Calculated properties

[PBEsol] triclinic BaSi₇P₁₀ [P1], substitutional Se impurity at the P site (site 3 of 10), 1 in 20 (remark: doubtful): energy of substitution = 0.35 eV
[HSE06] cubic elpasolite Cs₂KInCl₆, substitutional Hg impurity at the In site, 1 in 4: calculated maximum gap around the Fermi energy = 4.016 eV, calculated electronic gap between occupied and empty levels = 0.000 eV, total magnetic moment per cell = 1 μ_B, maximum local spin moment = 0.135 μ_B
[PBEsol] Sb2WO6 [C2/m]: CBM effective mass = 0.93 m0
[AM05] trigonal Au₂AgInSb [P3m1], neutral Sb-on-In antisite, 30-atom cell: D(E) averaged from about 0.4 eV below to about 0.4 eV above EF = 0.396 states/eV per atom